First-principles data

orthorhombic VNbTi<sub>2</sub>Si<sub>8</sub> in Pmm2, #25 was studied in MACE-MPA-0 (machine-learned potential), where its formation energy per atom equals -0.48 eV atom⁻¹. Within PET-OMat-S (machine-learned potential), monoclinic NiCoGeSi in P2<sub>1</sub>/m, #11 is found to have a bulk elastic modulus of 155 GPa. a (110)-oriented cubic ZnRhIrGe surface in F-43m, #216 (8.6-Å-thick slab) was studied in PW91 (remark: doubtful: it includes the strain energy of another functional's geometry), where its γ<sub>surf</sub> equals 1.09 J m-2. Within PET-OMat-S (machine-learned potential), tetragonal Ga<sub>9</sub>RbCs<sub>2</sub> in I-4m2, #119 is found to have a Hill shear modulus of 21.47 GPa, a modulus of elasticity (Hill average) of 51.51 GPa, an elastic stiffness c11 of 59.81 GPa, an elastic stiffness c12 of 9.82 GPa, an elastic stiffness c13 of 13.83 GPa and an elastic stiffness c33 of 63.09 GPa. tetragonal ordered InAs<sub>0.6</sub>Sb<sub>0.4</sub> in I-4m2, #119 was studied in r²SCAN, where its average volume per atom equals 31.1 Å³ per atom. A neutral In-on-Sc antisite (site 2 of 4) in Sc4In2AlN7 in R3m (42-atom cell, from the pure elements) was studied in SevenNet-l3i5 (machine-learned potential), where its ΔE<sub>f</sub> equals 4.76 eV. Within DFT-LDA, the neutral Sc vacancy (site 2 of 3) in trigonal ordered Sc<sub>0.5</sub>In<sub>0.5</sub>N in P3m1, #156 (36-atom cell, chemical potentials of the pure elements) (remark: doubtful: it includes the strain energy of another functional's geometry) is found to have a ΔE<sub>f</sub> of 9.40 eV. Within GGA-PBEsol, C substituting for P (next to 6 Al) in hexagonal Al<sub>2</sub>ScP<sub>3</sub> in P-6m2, #187 (1/12 substitution) (remark: doubtful: it includes the strain energy of another functional's geometry) is found to have an energy of substitution of 2.62 eV. Within r²SCAN, a (010)-oriented orthorhombic VRuO<sub>4</sub> surface in Cmmm, #65 (9.9-Å-thick slab) is found to have a vacuum work function of 6.27 eV. Within GGA-PBE, Y substituting for Zr (site 3 of 3) in orthorhombic SnZr<sub>2</sub>Hf<sub>3</sub> in Pmm2, #25 (1/8 substitution) (remark: doubtful: it includes the strain energy of another functional's geometry) is found to have an energy of substitution of 0.52 eV. Within GGA-PBE, a (11-20)-oriented trigonal Pb<sub>3</sub>C<sub>2</sub>Ge surface in P3m1, #156 (8.0-Å-thick slab) is found to have a γ<sub>surf</sub> of 0.47 J m-2. Within r²SCAN, a (010)-oriented orthorhombic VGeSn surface in Fdd2, #43 (9.0-Å-thick slab) is found to have a net magnetic moment μ of 0.69 Bohr magnetons per atom.